Calculations on the decomposition of surface-bound CH3CH(CH3)OH to surface-bound CH3C(CH3)OH and H on Rh(111) with 6.0 coadsorbed Cl atoms per nm² (supercell area of 1.01 nm²) with r2SCAN+rVV10//rev-vdW-DF2 (remark: the same calculation in rev-vdW-DF2 missed its lab check on clean surfaces' barriers; the barrier may be too high, as the path starts above the reactants' lowest state; the barrier may be too low, as DFT didn't follow the whole path; any barrier to entering the layer is left out; the slab's lower magnetic state isn't used) yield a transition-state energy referenced to the vapour-phase reactant of 0.07 eV.
Calculations on the reaction Ru(acac)2(CO)2* → Ru(acac)2(CO)* + CO* on Al-terminated RuAl(100) precovered with 2.5 CH3 per nm² (1.61 nm² cell, acac: acetylacetonate) with rev-vdW-DF2 (remark: this method missed its lab check on clean surfaces' barriers; any barrier to entering the layer is left out) yield a transition-state energy referenced to the vapour-phase reactant of -3.56 eV.
With RPBE//rev-vdW-DF2, we obtain for H loss from SiHCl3* to give SiCl3* and H* on the Si-terminated (10-12) facet of TaSi2 already carrying 7.9 Br adatoms per nm² (supercell area of 1.53 nm²) (remark: the layer has a lower arrangement that the search missed; the barrier may be too high, as the path starts above the reactants' lowest state; the surface itself rearranges; the layer rearranges into a higher form than its reference, and a lower one may exist; may include a further rebuilding of the surface) a transition-state energy referenced to the vapour-phase reactant of 3.11 eV.
Calculations on the reaction Si2Cl6* → 2 SiCl3* on Co/Si-terminated CoSi(100) precovered with 6.8 Cl per nm² (supercell area of 1.17 nm²) with RPBE//rev-vdW-DF2 (remark: the layer rearranges into a higher form than its reference, and a lower one may exist; only an estimate, as no saddle converged) yield a transition-state energy referenced to the vapour-phase reactant of 6.17 eV.
With optB88-vdW//rev-vdW-DF2, we obtain for the reaction TaI5* → TaI4* + I* on Al-terminated Al3Ta(110) precovered with 5.0 C2H5 per nm² (1.4 nm² cell) (remark: the same calculation in rev-vdW-DF2 missed its lab check on clean surfaces' barriers; the layer rearranges into a higher form than its reference, and a lower one may exist; any barrier to entering the layer is left out) a transition-state energy referenced to the vapour-phase reactant of -0.49 eV.
With RPBE//rev-vdW-DF2, we obtain for the reaction Ir(MeCp)(cod)* → Ir(cyclo[CCH2CH2CHCHCH2CH2CH])(MeCp)* + H* on Ir(111) precovered with 5.6 CO per nm² (1.61 nm² cell, cod: 1,5-cyclooctadiene) (remark: any barrier to entering the layer is left out) a transition-state energy referenced to the vapour-phase reactant of 2.42 eV.
Calculations on the reaction Mo(CH2CHCH2)Cp(CO)2* → Mo(CH2CCH2)Cp(CO)2* + H* on Mo(321) precovered with 10.8 O per nm² (supercell area of 1.67 nm²) with RPBE//rev-vdW-DF2 yield a transition-state energy referenced to the vapour-phase reactant of 2.10 eV.
Calculations on AlI3* dissociation to AlI2* and I* on the Al/Ni-terminated NiAl(110) surface at a preadsorbed PF3 coverage of 3.2 nm⁻² (supercell area of 0.94 nm²) with RPBE//rev-vdW-DF2 (remark: the saddle has no imaginary mode on a rigid slab; the layer rearranges into a higher form than its reference, and a lower one may exist; any barrier to entering the layer is left out; an earlier saddle may be higher) yield a transition-state energy referenced to the vapour-phase reactant of 0.91 eV.